First-principles data

## monoclinic P21/c ZrO2 with 3.12% Si substitution on the cation sublattice and 3.12% uncompensated vacancies on the O sublattice, σ = 0, single SQS configuration, Zr31SiO62
DFT-PBEsol results
remark: not checked against measurements
E − E_Pca2_1: -46.3 meV per formula unit

## monoclinic (P21/c) ZrO2 with Ti on 6.25% of the cation sites, stress-free, one quasi-random Zr30Ti2O64 cell
HSE06 on r2SCAN+rVV10 geometries results
remark: not checked against measurements
E − E_Pca2_1: -64.2 meV per formula unit

## Te:Hf0.5Zr0.5O2 in the non-polar Pbcn phase, 12.5% Te on cation sites, σ = 0, single SQS configuration, Hf14Zr14Te4O64
r2SCAN+rVV10 results
remark: not checked against measurements
E − E_Pca2_1: 84.2 meV per formula unit

## nonpolar orthorhombic Pbcn HfO2 co-doped with 6.25 cat.% Gd and 6.25 cat.% Sc and charge-compensated by vacancies on 3.12% of the oxygen sites, σ = 0, single SQS configuration, Hf28Gd2Sc2O62
DFT (r2SCAN) results
remark: not checked against measurements
E − E_Pca2_1: 64.5 meV per formula unit